DFT results

compound & space group & method & result \\
\hline
KPbFe2I8 & P1 & r²SCAN+U+rVV10 shifted to the HSE06 gap & long-wavelength limit of the optical refractive index n_∞ 2.19; electronic dielectric constant 4.78; n at 589 nm 2.53; zero-frequency electronic birefringence Δn(0) 0.070; Δn at 589 nm 0.131; threshold energy for direct absorption of 1 per micrometer 1.86 eV \\
AuSbTeO6 & P-31c, no. 163 & DFT-r2SCAN & partial DOS of Au 5d states at E_F per eV and Au atom 0.71; partial DOS of Sb 5s states at E_F per eV and Sb atom 0.006; partial DOS of Sb 5p states at E_F per eV and Sb atom 0.001; partial DOS of Te 5s states at E_F per eV and Te atom 0.007; partial DOS of Te 5p states at E_F per eV and Te atom 0.002; partial DOS of O 2p states at E_F per eV and O atom 0.046 \\
C13H13NO2S & P-1, no. 2 & DFT-HSE06 & calculated minimum vertical gap between the valence and conduction bands 3.61 eV; bandgap calculated with spin–orbit coupling (SOC) 3.61 eV \\
Cu7GaAl4 & P-1 & DFT-r2SCAN & formation energy per atom -0.18 eV/atom \\
Ir3ZnAl2 & P4/mmm, no. 123 & DFT-r2SCAN & elastic constant C11 410 GPa; elastic constant C12 165 GPa; elastic constant C13 167 GPa; elastic constant C33 390 GPa; elastic constant C44 141 GPa; elastic constant C66 140 GPa \\
MgNiSn4 & I4/mcm, no. 140 & DFT-r2SCAN & mean atomic volume 22.4 Å³ per atom \\
Ca2MgPt3Zn4 & P-4m2, no. 115 & DFT-r2SCAN & ρλ product along the least favorable axis 23.0 ×10⁻¹⁶ Ω m² \\
RbLi2YCl6 & R-3, no. 148 & DFT-HSE06 & calculated electronic band gap 6.69 eV \\
CoNi9Pt2 & P4/mmm & DFT-r2SCAN & DOS(E_F) (with SOC) 1.18 per eV per atom; atomisation energy per atom including spin-orbit effects 4.72 eV/atom \\
Cu2PdGeSe4 & I-42m, no. 121 & DFT-r2SCAN & formation energy per atom -0.25 eV/atom \\
Zr5AgSn3 & P63/mcm & DFT-r2SCAN & Im ε_inter at ħω = 3 eV 13; Im ε_inter at ħω = 5 eV 12 \\
Hf7Co2Bi2 & Imm2, no. 44 & DFT-r2SCAN & ω_p 3.62 eV; √⟨v_F²⟩ 3.76 ×10⁵ m/s; λ × ρ_0 14.7 ×10⁻¹⁶ Ω m²; minimum plasma energy ħω_p 1.42 eV; ω_p,max 5.86 eV; resistivity × MFP along the best axis 5.81 ×10⁻¹⁶ Ω m² \\